Simulation summary

- wurtzite lithium chloride: AMSET without the carriers' screening of phonons (r²SCAN's bands fitted to HSE06's, with spin-orbit coupling) Fröhlich scattering fraction for holes in the impurity-free crystal at 600 K 84 %, p-type power factor anisotropy at 600 K (AMSET, best-axis peak over worst-axis value at the same doping) 1.2, AMSET best-axis power factor S²σ at optimal hole doping at 600 K 2.7 μW/(cm K²), σ (p = 10¹⁹ cm⁻³, 600 K, AMSET) 1 S/cm, AMSET carrier mobility at a p-type doping level of 10¹⁹ cm⁻³ and T = 600 K 1 cm²/(V s)
- Hf2Ta2C3 (0 0 1) (C2/m): r2SCAN E_vac − E_F 3.89 eV
- TlRhTe2 (R-3m): r²SCAN+rVV10 mean atomic volume 26.3 Å3/atom
- Y3Sb2Te (I4/mmm): phonons alone in PBEsol, at 300 K, with spin-orbit coupling ρ_ph(300 K) with SOC 21.05 uOhm cm, electron mean free path at room temperature including spin-orbit coupling 12.0 nm